According to optB88-vdW, tetragonal MnPt4Fe5 (P4/m) has an electronic density of states near the Fermi level (within about 0.2 eV) of 0.783 states/eV per atom, a spin polarization near the Fermi level of -36.37 % and a maximum atom-resolved spin moment of 3.242 μ_B.
According to DFT (r2SCAN), tetragonal WNb5Al2 (P-4m2) has a formation enthalpy of -0.2 eV atom⁻¹.
According to HSE06+D3, triclinic GeH3F2NOS (P-1) (at 0.5 GPa) (remark: doubtful) has a reciprocal of the direction-averaged inverse hole effective mass of 3.856 mₑ.
According to DFT (r2SCAN), orthorhombic CdZnSnO4 (Pmma) (-1% uniaxial strain along [001]) has an a-axis length of 6.210 Å, a length of lattice vector b of 3.272 Å, a c-axis lattice parameter of 8.877 Å, a calculated density of 6.638 g/cm3, an average nearest-neighbor distance ⟨dNN⟩ of 2.033 Å and a minimum first-shell distance around Sn of 1.975 Å.